| formula | symmetry | case | functional | static relative permittivity |
|---|---|---|---|---|
| Ba3SrO4 | Cmmm | - | r²SCAN | 54 |
| tetragonal B₂PAs | P4̄m2 | at 4 GPa | r²SCAN | 9 |
| tetragonal B₄NAs₂Sb | I4̄2m | at 0.5 GPa | GGA-PBEsol | 12 |
| rhombohedral CsBrF₆ | R3̄m | lattice parameters set to CsClF₆ values | r²SCAN | 6 |
| cubic AlYF₆ | Fm3̄m | lattice parameters set to YGaF₆ values | GGA-PBEsol | 6 |
| trigonal In₂SiGeO₆ | P31m | - | r²SCAN | 8 |
| Cs2MgH4 | I4/mmm | - | DFT-LDA | 9 |
| tetragonal NbVO₅ | P4/nmm | - | PBEsol+U+D3(BJ)-ATM | 25 |